- added chlorine atom in amorphous Ru$_{37}$Ta$_{37}$N$_{26}$, mean over cells, without zero-point energy: PBEsol on rescaled r2SCAN geometries (remark: not checked against measurements; an unconverged hop may be higher; leaves out a cell with no converged saddle; for H in metallic glasses such barriers are mostly above the measured ones; a learned potential made the glass) E$_{a}$,perm (per atom, vs. Cl$_{2}$ gas) 3.40 eV